{"formula": "gaseous GeCl2(NH2)⁺", "case": "cation of: amidodichlorogermanium", "xc": "ωB97M-V//ωB97X-D3(BJ)", "ground-state spin multiplicity": 1}
{"formula": "gaseous ScF2", "xc": "ωB97M-V//PBE0-D3(BJ)", "ground-state spin multiplicity": 2}
{"formula": "gaseous MnCp2", "xc": "ωB97M-V//ωB97X-D3(BJ)", "remark": "a ground state's spin is unsure", "ground-state spin multiplicity": 6}
{"formula": "gaseous IrF2Cl", "case": "name: chlorodifluoroiridium", "xc": "ωB97M-V//ωB97X-D3(BJ)", "ground-state spin multiplicity": 3}
{"formula": "gaseous Au(N2)⁻", "case": "anion of: (dinitrogen)gold", "xc": "ωB97M-V//ωB97X-D3(BJ)", "ground-state spin multiplicity": 1}
{"formula": "gaseous MnCp(CO)2(CNMe)", "case": "CNMe: methyl isocyanide", "xc": "ωB97M-V//PBE0-D3(BJ)", "ground-state spin multiplicity": 1}
{"formula": "gaseous As(SiH3)", "case": "name: (silyl)arsenic", "xc": "ωB97M-V//ωB97X-D3(BJ)", "ground-state spin multiplicity": 3}
{"formula": "gaseous MoI5⁺", "case": "rearranged, cation of: molybdenum pentaiodide", "xc": "ωB97M-V//ωB97X-D3(BJ)", "remark": "a ground state's spin is unsure", "ground-state spin multiplicity": 3}
{"formula": "gaseous SiF(NH2)", "case": "name: amidofluorosilicon", "xc": "ωB97M-V//ωB97X-D3(BJ)", "ground-state spin multiplicity": 1}
{"formula": "gaseous MoH4", "xc": "ωB97M-V//PBE0-D3(BJ)", "ground-state spin multiplicity": 3}
{"formula": "gaseous Sn(NMe2)⁻", "case": "anion of: (dimethylamido)tin", "xc": "ωB97M-V//ωB97X-D3(BJ)", "ground-state spin multiplicity": 3}
{"formula": "gaseous AlMe(OH2)", "case": "name: aqua(methyl)aluminium", "xc": "ωB97M-V//ωB97X-D3(BJ)", "ground-state spin multiplicity": 1}
{"formula": "gaseous MoO2Br", "xc": "ωB97M-V//ωB97X-D3(BJ)", "ground-state spin multiplicity": 2}
{"formula": "gaseous Nb(NtBu)(OH)", "case": "name: (tert-butylimido)(hydroxo)niobium", "xc": "ωB97M-V//ωB97X-D3(BJ)", "remark": "a ground state's spin is unsure", "ground-state spin multiplicity": 3}
{"formula": "gaseous NbI4⁻", "case": "anion of: niobium tetraiodide", "xc": "ωB97M-V//ωB97X-D3(BJ)", "ground-state spin multiplicity": 3}
{"formula": "gaseous TiCp(NH2)", "case": "name: amido(cyclopentadienyl)titanium", "xc": "ωB97M-V//ωB97X-D3(BJ)", "ground-state spin multiplicity": 3}